With LDA, we obtain for monoclinic YLuGe2O7 (#5) (remark: doubtful: it includes the strain energy of another functional's geometry) a ΔEf of -2.9 eV per atom.

With HSE06, we obtain for orthorhombic Cd2HgZnSe3S (#25) a largest normal-mode wavenumber at the simulation cell's Brillouin-zone center of 264.3 cm-1 and a formation energy referenced to the Pmm2 phases of Cd2HgZnSe4 and Cd2HgZnS4 of 3.137 meV per atom.

Calculations on trigonal Cd2HgZn3S6 (#156) with revPBE0 yield a theoretical smallest valence-to-conduction band gap at the same k-point of 2.651 eV.

Calculations on cubic MgZr2In (#225) with PBEsol yield a frequency of the lowest Γ-point optical mode (negative values denote imaginary frequencies) of 142.0 cm-1.

Calculations on monoclinic Mg2SnGeO6 (#12) with PBEsol yield a ΔEf of -2.1 eV per atom.

Calculations on TiW4 (R-3m) with PBEsol (remark: without LO-TO splitting) yield a highest optical phonon frequency at Γ of 293 cm-1.

Calculations on orthorhombic Cs2SI3ClBr2 (#42) with PBEsol yield an electron effective mass m* of 0.30 m_e.

Calculations on Pb2GeO4 (P1) with r2SCAN+rVV10 yield a directionally averaged hole effective mass (harmonic mean) of 1.387 m_e.